With r2SCAN meta-GGA, we obtain for hafnium vacancies in baddeleyite-type hafnia (charge state -4) (remark: a lower structure may have been missed; this charge state may not be the stable one) a distance of the 7th nearest oxygen atom from the vacant lattice site of 2.47 Å.
Calculations on gallium vacancies in corundum-type gallium(III) oxide (charge state -3) with DFT (PBEsol) (remark: a lower structure may have been missed; this charge state may not be the stable one) yield a vacancy–O distance (3 nearest O atoms) of 2.06 Å and a distance from the vacancy to the 4th to 6th nearest O atoms of 2.22 Å.
With DFT (PBEsol), we obtain for oxygen vacancies in m-zirconium dioxide (4-fold coordinated O site, defect charge +2) (remark: a lower structure may have been missed; this charge state may not be the stable one) a d(vacancy–O) for the closest O of 2.26 Å, a distance of the 2nd closest O atom from the vacancy site of 2.31 Å, a d(vacancy–Zr) for the closest Zr of 2.35 Å, a distance of the 2nd closest Zr atom from the vacancy site of 2.37 Å, a d(vac–Zr) for the 3rd–4th nearest Zr atoms of 2.41 Å and a radial distance r from the vacancy centre (3rd nearest O atom) of 2.48 Å.
Calculations on gallium vacancies in rhombohedral indium gallium zinc oxide (ZnInGaO4) (space group R3m, #160) (ordered model, q = -3) with r2SCAN meta-GGA (remark: a lower structure may have been missed; this charge state may not be the stable one) yield a d(vacancy–O) for the closest O of 2.06 Å, a radial distance r from the vacancy to the 2nd to 4th nearest of its neighbouring O atoms of 2.09 Å and a distance of the 5th nearest oxygen atom from the vacant lattice site of 2.72 Å.